Si, tin substitutional adjacent to a zinc substitutional, charge -1, spin 1/2, about C3v symmetry, nucleus: Si with 3 Si at 2.34 to 2.35 Å and 1 Sn at 2.53 Å, 2.53 Å from the atom with the most spin, mean of 3 alike; hybrid DFT (HSE06) (remark: the isotropic part lacks core polarization); principal ²⁹Si hyperfine value (smallest in size): 0.34 MHz; principal ²⁹Si hyperfine value (middle in size): -0.76 MHz; principal ²⁹Si hyperfine value (largest in size): -11.3 MHz